Computed values

compound & symmetry & case & functional & result \\
\hline
RhAsO & Pmn21 & element: As & PBE & electric field gradient Vzz at the As site 20.55 10²¹ V/m²; arsenic quadrupole asymmetry parameter 0.48; arsenic-75 nuclear quadrupole coupling 154.6 MHz; nuclear quadrupole resonance frequency of arsenic-75 80.2 MHz \\
K2PdAs2 & Cmcm & - & r2SCAN+rVV10 & electric field gradient Vzz at the As site 13.67 10²¹ V/m²; arsenic quadrupole asymmetry parameter 0.02; nuclear quadrupole resonance frequency of arsenic-75 51.39 MHz; arsenic-75 nuclear quadrupole coupling 102.77 MHz \\
KAsO2 & Pbcm & - & r2SCAN+rVV10 & electric field gradient Vzz at the As site -31.74 10²¹ V/m²; arsenic quadrupole asymmetry parameter 0.30; nuclear quadrupole resonance frequency of arsenic-75 121.1 MHz; arsenic-75 nuclear quadrupole coupling 238.7 MHz \\